First-principles data

the aqueous reaction H2O + Ti(OH)2(OOH)(NHTi(OH)3) → Ti(OH)3(OOH) + Ti(OH)3(NH2), undissociated molecules at 1 mol/L in pure water, no explicit solvent | DLPNO-CCSD(T)/CBS//B3LYP-D4 plus ωB97M-V/SMD solvation (remark: checked against only a few measurements) | Gibbs energy of reaction at 25 °C -53.8 kJ/mol